Computed values

When the (1 1 0) surface plane of Fe1 Ni5 [No. 123] (film thickness 5.2 Å) is calculated with DFT-PBEsol, the net spin moment is 1.07 μ_B/atom.
We ran HISS on the (11-20) surface plane of As1 In1 Se1 Zn1 [No. 160] (film thickness 4.2 Å) and found that its IP is 6.17 eV.
We ran BEEF-vdW on Ag2 Hg1 O1 Se2 Si1 Te1 [No. 8] (remark: doubtful: it includes the strain energy of another functional's geometry) and found that its heat of formation is -0.39 eV per atom.
When Ni2 Sn1 Zr2 [No. 136] is calculated with r²SCAN+rVV10 (remark: doubtful: it includes the strain energy of another functional's geometry), the heat of formation is -0.62 eV per atom.
When Zr substituting for Hf in Hf2Si [I4/mcm] (1 in 16) is calculated with DFT-r2SCAN, the energy of substitution is -0.05 eV.
We ran rSCAN on Cd substituting for Si in reidite (ZrSiO4) [I41/a] (1 in 8) and found that its calculated largest eigenvalue gap in the neighborhood of the Fermi level is 4.058 eV and its calculated energy of the lowest unoccupied state relative to the highest occupied state is 0.000 eV. In the lab, undoped ZrSiO4 (body-centred tetragonal, I41/amd) shows a band gap of 6.5 eV (approximate experimental value).
We ran DFT-PBEsol on the (1 0 0) surface plane of Mo5 Ta3 [No. 107] (film thickness 11.2 Å) and found that its mean density of states in a window of roughly ±0.2 eV centred on E_F is 0.703 states/eV per atom.
When an As_Al center in γ-TiAl (1 out of 16) is calculated with DFT-r2SCAN, the mean density of states in a window of roughly ±0.4 eV centred on E_F is 0.754 states/eV per atom.
When a Zn_Cd center in hexagonal CdSe (doped with 6.25% zinc) is calculated with DFT-r2SCAN, the calculated largest eigenvalue gap in the neighborhood of the Fermi level is 1.131 eV and the calculated energy of the lowest unoccupied state relative to the highest occupied state is 1.131 eV. Measurements on undoped CdSe (P63mc) find a band gap of 1.74 eV (300 K).
When the (1 0 0) surface plane of Co1 Ge2 Zr3 [No. 62] (film thickness 16.0 Å) is calculated with HSEsol (remark: doubtful: it includes the strain energy of another functional's geometry), the E_surf is 1.94 J/m^2.
We ran MACE-MPA-0 (machine-learned potential) on the (010) surface of RbInP [C2/m] (6.2 Å film) and found that its E_surf is 0.37 J/m^2.
When Ag2 S1 Se2 [No. 12] is calculated with SG4, the heat of formation is 0.04 eV per atom.
We ran r²SCAN+SOC on the (0001) surface plane of Br2 Sn1 [No. 176] (film thickness 8.8 Å) (remark: doubtful: it includes the strain energy of another functional's geometry) and found that its E_surf is 0.10 J/m^2.
When the (100) surface of CaMgP [I4/mmm] (4.1 Å film) is calculated with DFT (LDA), the electron affinity χ is 2.86 eV.
When ZrAuNi4 [F-43m] is calculated with PBEsol+DMFT, the highest long-lived on-site d-electron moment in the paramagnetic (PM) phase is 0.111 Bohr magnetons, the largest instantaneous d-shell moment m_inst is 1.014 Bohr magnetons and the QP mass enhancement is 1.573.
When a neutral Ag-on-Ga antisite in Sc2AgGa [P4/mmm] (32-atom cell) is calculated with DFT-r2SCAN, the average displacement of first-nearest-neighbor atoms away from the defect site is 0.030 Å and the largest displacement magnitude among host-lattice atoms is 0.042 Å.